Simulation summary

* PbSnSe2 (space group R-3m), (11-20) surface, 10.6 Å film: DFT-PBEsol surface energy 0.47 J/m2
* RuPt2Al4 (space group R-3m), Co replacing Pt (Co_Pt), 1 in 8: DFT-HSE06 density of states within about 0.4 eV of the Fermi level 0.287 states/eV per atom
* CaTiN2 (space group Pmmn), P replacing N (P_N) (6-fold site), 1 in 16: BLYP (remark: doubtful: it includes the strain energy of another functional's geometry) substitution energy 1.47 eV
* RbReO4 (space group I41/a), (001) surface, 16.2 Å film: DFT-r2SCAN calculated smallest direct gap 4.717 eV
* LaY3Au4Ge4 (space group C2/m): DFT-r2SCAN (remark: doubtful: the cell and its end members may not have kept one structure) energy of mixing from LaAuGe and YAuGe in the P63/mmc structure 2.401 meV/atom
* ScGeSbTe4 (space group P1), neutral Ge vacancy (V_Ge) (site 2 of 2), 28-atom cell, from the pure elements: DFT-r2SCAN (remark: doubtful: it includes the strain energy of another functional's geometry) formation energy 0.34 eV
* Fr2ScInCl6 (space group Fm-3m): DFT-HSE06 lattice constant a 11.14 Å, density 3.927 g/cm³, mean distance to the nearest neighbour 2.845 Å, shortest distance between two atoms 2.496 Å
* In2F3 (space group P-1), Cl replacing F (Cl_F) (site 3 of 3), 1 in 18: DFT-PBEsol lattice constant a 4.663 Å, lattice constant b 5.827 Å, lattice constant c 7.644 Å, mean distance from the doped site to its 5 nearest neighbours 2.832 Å, change in volume per atom 3.133 %
* TiRuIrSn (space group I-4m2), Bi substituting for Sn, 1 in 8: AM05 density of states within about 0.4 eV of the Fermi level 0.401 states/eV per atom
* PdNi7 (space group P4/mmm), Pt substituting for Ni (site 3 of 4), 3.57% Pt: BEEF-vdW density of states within about 0.4 eV of the Fermi level 1.451 states/eV per atom, spin polarisation near the Fermi level -65.09 %, net spin moment of the cell 18 μB, largest spin moment on one atom 0.701 μB
* Na3SbO4 (space group P4122): GW (G0W0 from r²SCAN) calculated band gap 4.83 eV
* Zn8S5SeTe2 (space group P3m1), neutral antisite S on the Te sublattice (S_Te) (site 1 of 2), 64-atom cell, from the pure elements: r²SCAN+D4 formation energy -1.32 eV
* baddeleyite-type TaNO, P replacing N (P_N), 1 in 16: r²SCAN+SOC (remark: doubtful: it includes the strain energy of another functional's geometry) substitution energy 4.83 eV
* C15 GdNi2, Ca replacing Gd (Ca_Gd), 25% Ca: AM05+U density of states within about 0.4 eV of the Fermi level 0.731 states/eV per atom, spin polarisation near the Fermi level 9.97 %, net spin moment of the cell 21.09 μB, largest spin moment on one atom 6.958 μB
* ordered CoSi0.5Ge0.5 (space group Cm): PET-OMat-S (machine-learned potential) energy of mixing from CoGe and CoSi in the C2/m structure 18.61 meV/atom
* Nb2TiSe6 (space group C2/m): MS-PBEl (remark: doubtful: it includes the strain energy of another functional's geometry) formation energy -0.88 eV/atom
* CoPS (space group Pmn21), (010) surface, 13.1 Å film: DFT-r2SCAN mean distance to the nearest neighbour 2.161 Å, distance between the film's outermost nuclei 12.83 Å, shortest distance between two atoms 2.096 Å
* ordered Hg0.2Zn0.8Te (space group Imm2): DFT-PBEsol volume 29.1 Å³/atom
* La4Hf3O12 (space group R-3): DFT-r2SCAN electron effective mass 1.62 m_e
* In2Al2BAs5 (space group R3m), (11-20) surface, 6.0 Å film: DFT-r2SCAN ionization potential 4.83 eV
* K4HgP2 (11-20) (space group R-3m), 11.2 Å film: DFT-PBEsol electron affinity 2.07 eV
* V4Al5 (space group I4/mmm), W replacing vanadium (W_V), 1 in 12: DFT-r2SCAN density of states within about 0.4 eV of the Fermi level 0.662 states/eV per atom
* YPo (001) (space group Fm-3m), 6.2 Å film: DFT-PBEsol density of states within about 0.2 eV of the Fermi level 0.655 states/eV per atom
* Ti3GaC (space group R-3m), Ge replacing Ga (Ge_Ga), 1 in 7: DFT-PBEsol density of states within about 0.4 eV of the Fermi level 0.685 states/eV per atom